Calculated properties

| Compound | Space group | System | Method | Remark | Result |
|---|---|---|---|---|---|
| amorphous oxide of In and Ga in the atomic ratio 1:5 | - | O atom (bonded to 2 Ga; 3.24 Å from the defect) at an O vacancy holding one H (charge -1; as H on metal; the missing O was bonded to 1 In and 2 Ga; nearest metals Ga at 1.3 Å, Ga at 1.8 Å, In at 2.4 Å, Ga at 3.1 Å and Ga at 3.6 Å) | r²SCAN | not checked against measurements; a learned potential made the glass; the structure isn't a minimum in HSE06; it may ionize in a larger cell; metals trap two of the electrons, and in HSE06 such forms are almost never as stable as charge +1; without the cell's charged background, about 0.2 eV higher per unit of positive charge; with the core hole its sign may differ | O 1s binding energy shift in the initial-state approximation, relative to the O mean in the pristine film -1.51 eV; initial-state O 1s core-level binding energy shift relative to the same atom in the defect-free structure -0.21 eV |
| rutile germanium oxide | - | point defect Ni<sub>Ge</sub>, charge -2, spin 1, about D2h symmetry, nucleus: O with 3 Ge at 1.86 to 1.90 Å, 4.38 Å from the atom with the most spin, mean of 2 alike | r2SCAN on HSE06 geometries | - | C<sub>Q</sub>(¹⁷O) 7.55 MHz; local spin population from Voronoi analysis 0.004 electrons |
| the reaction SiH2I2* → SiHI2* + H* on Si-terminated tetragonal MoSi2(112) precovered with 4.0 N(CH3)2 per nm² | - | 1.24 nm² cell | RPBE//rev-vdW-DF2 | the reactant is unbound in this method, so this means little | activation energy from the adsorbed reactant 2.03 eV |
| amorphous oxide of Ga and Zn in the atomic ratio 5:1 | - | Ga atom (bonded to 5 O at 1.79 to 2.08 Å), pristine structure from quench run 4 | HSE06 on r2SCAN geometries | such values missed their lab check; a learned potential made the glass | C_Q(⁷¹Ga) -12.2 MHz |
| amorphous Ga2O3 | - | reaction Ga-O + NH3 → Ga-NH2 + H-O of one molecule with one Ga-O bond, at one 2.01 Å bond picked as typical, with the attacked Ga bonded to 6 O, and the leaving O to 3 Ga at angles of 112° and 136° to the bond, at the transition state | r2SCAN+rVV10 | a learned potential made the glass; other bonds change too; a higher saddle may lie on the way | partial charge of the attacked gallium from Bader analysis 1.93 e; Bader charge of the leaving oxygen -1.28 e; Bader charge of the molecule-derived N -1.45 e; Bader charge q(H) of the transferred atom 0.57 e |
| amorphous oxide of In and Zn in the atomic ratio 1:5 | - | O atom (bonded to 4 Zn; 3.24 Å from the defect) at interstitial H (charge -1; as a hydroxyl; nearest metals Zn at 2.4 Å, Zn at 2.5 Å, Zn at 2.7 Å, Zn at 2.8 Å and Zn at 2.8 Å) | LAK on r2SCAN geometries | such values missed their lab check; a learned potential made the glass; it may ionize in a larger cell; metals trap two of the electrons, and in HSE06 such forms are almost never as stable as charge +1 | ¹⁷O quadrupolar coupling constant C_Q 4.00 MHz |
| rutile (titania) | - | point defect Rh<sub>Ti</sub>, charge +2, spin 3/2, about C2 symmetry, nucleus: O with 3 Ti at 1.94 to 1.99 Å, 3.44 Å from the atom with the most spin, mean of 2 alike | DD-PBE0 on HSE06 geometries | the ground state is unsure | ¹⁷O hyperfine coupling (A<sub>xx</sub> + A<sub>yy</sub> + A<sub>zz</sub>)/3 -1.40 MHz; ¹⁷O anisotropic hfi parameter (A∥ − a)/2 -2.13 MHz; local spin population from Voronoi analysis 0.040 electrons |
| monoclinic HfO<sub>2</sub>(-111) hydroxylated with 2.3 nm⁻² terminal and 2.3 nm⁻² bridging OH, then with 3.1 nm⁻² of the OH exchanged for Cl | - | one impact of a neutral 25 eV Ar atom, perpendicular impact, aimed 0.33 Å laterally from a Hf atom lying 1.4 Å beneath the top and 1.66 Å from an O atom 0.9 Å beneath the top, 0 K slab | r2SCAN molecular dynamics | not checked against measurements; one trajectory, not a mean | number of slab bonds that remain broken 0.00 |
| bare NiSi(010), in the setting Pnma, whose b is the shortest axis | - | surface Si atom (bonded to 4 Ni and Si, and to N of the adsorbate; 0.1 Å above the adsorbate-free surface's top heavy atom; one of 2 alike) beside intact adsorbed Hf(NMe2)4, coverage 0.44 per nm² | r2SCAN on r2SCAN+rVV10 geometries | the thin slab distorts; the surface is metastable, as it has a lower form; partly dissociated, with a bond stretched by over 18% | Bader effective charge of silicon in the ground state 0.85 e; atoms-in-molecules (AIM) charge on Si with the core vacancy present and its charge counted 0.11 e |
| pentatitanium trisilicide | P6<sub>3</sub>/mcm, No. 193 | Y diffusion by exchange with a vacancy, occupying the Ti lattice site, associated with a missing Ti atom | optB86b-vdW on r2SCAN geometries | not checked against measurements | binding energy of the solute–vacancy pair (positive values mean binding) 0.05 eV |
| amorphous In-Ga-Zn-O (In:Ga:Zn = 2:1:3) | - | O atom (bonded to 2 In and 2 Ga at 2.03 to 2.25 Å), pristine structure from quench run 4 | HSE06 on r2SCAN geometries | such values missed their lab check; a learned potential made the glass | ¹⁷O quadrupolar coupling constant C_Q 3.45 MHz |
| the reaction Hf(N(CH3)2)2(NH3)* → Hf(N(CH3)2)2* + NH3* on Hf/N-terminated HfN(100) | - | - | optB88-vdW//rev-vdW-DF2 | this method puts whole depositions too far uphill | ΔE<sub>rxn</sub> (species adsorbed separately) -0.05 eV |
| amorphous oxide of Ga and Zn in the atomic ratio 1:2 | - | O atom (neighbours Zn at 1.92 Å (which has 3 O), Zn at 1.98 Å (4 O), Zn at 1.99 Å (4 O), Zn at 2.04 Å (4 O)), defect-free quenched configuration #7, spectral broadening 1 eV, measured ZnO peak used as the energy calibration standard | r2SCAN with half a core hole | such values missed their lab check; a learned potential made the glass | E<sub>onset</sub> (O K-edge, σ = 0.25 Mb) 532.20 eV; center of gravity of the O K-edge absorption from 528 to 548 eV 539.12 eV; energy position of peak 1 of 2 in the O K-edge X-ray absorption near-edge structure 535.1 eV; energy of the 2nd of 2 peaks in the O K-edge XANES 543.5 eV |
| gaseous WO(OMe) | - | name: methoxooxotungsten | binary-encounter-Bethe (BEB) theory on G0W0 levels//ωB97X-D3(BJ) | not checked against measurements | maximum of the total ionization cross section σ<sub>ion</sub>(E) for electron collisions 12.0 Å²; electron energy at the peak of the ionisation cross section 78 eV |
| amorphous oxide of In and Zn in the atomic ratio 1:1 | - | Zn atom (bonded to 4 O; 2.43 Å from the defect) at an O vacancy with one H 2.3 Å away (charge -1; as H on metal; the missing O was bonded to 1 In and 3 Zn; the metals nearest to the vacant site are In at 1.5 Å, Zn at 1.7 Å, Zn at 1.9 Å, Zn at 2.4 Å and Zn at 3.4 Å) | HSE06 on r2SCAN geometries | such values missed their lab check; a learned potential made the glass; it may ionize in a larger cell; metals trap two of the electrons, and in HSE06 such forms are almost never as stable as charge +1 | ⁶⁷Zn NMR quadrupolar coupling parameter C_Q 17.4 MHz |
| trimolybdenum silicide | Pm-3n, No. 223 | C trapped at a vacancy of Mo, C adjacent to 1 Si and 5 Mo, including the cost of creating the vacancy, CH<sub>4</sub> as C source with H<sub>2</sub> as by-product, elemental reservoir for the removed Mo | r2SCAN+rVV10 on rescaled r2SCAN geometries | not checked against measurements | dissolution energy neglecting zero-point vibrations 4.84 eV; ZPE-corrected solution energy (ZPE from r2SCAN) 4.24 eV |
| first transition state in the aqueous cleavage of the Si-H bond of SiH2(SiH3)-H (a cluster model of silicon) by water (helped by NH3) | - | 3 further explicit waters, etchant at 1 mol/L, associative path; at this point: Si-O forms and H transfer | ωB97M-V/SMD//B3LYP-D4 | - | Wiberg bond index of the Si–H bond to the leaving group 0.94; IAO-derived charge of the silicon center 0.45 e; leaving H atom charge (IAO) -0.16 e; Wiberg bond index of the forming Si–O bond 0.19 |
| RuCl2(CO)3 adsorbed on Ru/Si-terminated CsCl-type RuSi(110) precovered with 3.1 N(CH3)2 per nm² | - | 0.97 nm² surface supercell | r2SCAN+rVV10//rev-vdW-DF2 | the same calculation in rev-vdW-DF2 missed its lab check on clean surfaces; the surface itself rearranges | E<sub>ads</sub> (negative if bound) -3.48 eV; ΔE<sub>ads</sub> relative to the clean surface (positive = weaker adsorption) -0.11 eV |
| In/La co-doped rocksalt AlN with 8.33% In and 8.33% La on the cation sites | - | zero stress, one Al<sub>40</sub>In<sub>4</sub>La<sub>4</sub>N<sub>48</sub> special quasirandom structure (SQS) | r²SCAN | not checked against measurements | lattice constant a 4.290 angstrom |
| amorphous In-Ga-Zn-O (In:Ga:Zn = 3:2:1) | - | O atom (bonded to 3 In and 1 Ga; 3.17 Å from the defect) at an O vacancy (charge +2; the missing O was bonded to 1 In, 1 Ga and 2 Zn; nearest metals In at 2.2 Å, Zn at 2.3 Å, Ga at 2.5 Å, Zn at 2.6 Å and In at 3.6 Å) | HSE06 on r2SCAN geometries | such values missed their lab check; a learned potential made the glass; includes a lasting rearrangement of the glass | ¹⁷O quadrupolar coupling constant C_Q 3.14 MHz |
| Mg-doped SiGe (F-43m, 3.7×10²⁰ cm⁻³, 1.56% of Si sites substituted) | - | ordered-alloy model without spin-orbit coupling, periodic arrangement of neutral dopant atoms, undoped bulk r2SCAN cell dimensions | LAK on r2SCAN geometries | not checked against measurements; its carriers are neither clearly free nor bound | conduction band energy at the L point with respect to the CBM in the pristine host 0.451 eV; doping-induced change in the conduction valley offset E<sub>L</sub> − E<sub>c</sub> -0.006 eV |
| amorphous oxide of In and Ga in the atomic ratio 1:2 | - | O atom (bonded to 3 Ga at 1.81 to 1.97 Å) (the higher in coupling of 2 such), pristine structure from quench run 4 | HSE06 on r2SCAN geometries | such values missed their lab check; a learned potential made the glass | ¹⁷O quadrupolar coupling constant C_Q 5.51 MHz |
| perovskite SrZrO3 with 4 Sn for Zr in 8 formula units | - | one quasi-random cell, stress-free, space group P-1, pseudocubic axes a ≤ b ≤ c | GGA-PBEsol | not checked against measurements | a 4.061 angstrom; length of lattice vector b 4.069 angstrom; c 4.070 angstrom; formula-unit volume 67.27 Å3; avg. ∠M–X–M (X = anion linking MX₆ octahedra) 156.2 deg; max. cell-angle deviation from 90° 0.4 deg |
| Co/Si-terminated CoSi<sub>2</sub>(110) with H in a subsurface interstitial position | - | weakest-bound of 8 H_ads per cell (9.9 nm⁻²) taken to its lowest-energy H_sub site ≤ 2.15 Å deep, the rest remaining H_ads | rev-vdW-DF2 | - | Δz of H from the topmost clean-surface atoms (positive outward) -0.94 angstrom; H–Co NN distance 1.69 angstrom; H–Si NN distance 1.71 angstrom; distance between H and its nearest H neighbour in the adsorbed layer 2.15 angstrom; net charge on hydrogen (Bader partitioning) -0.47 e |